Calculated properties

Cd2Hg2ZnSe5 (space group Imm2) / PET-OMat-S (machine-learned potential) / minimum optical phonon frequency ω_min at the Γ point (imaginary modes negative) 20.74 cm^-1 / κ_l,avg (300 K) 1.232 W m⁻¹ K⁻¹ / mean κ_lat of the monoisotopic crystal at T = 300 K 1.240 W m⁻¹ K⁻¹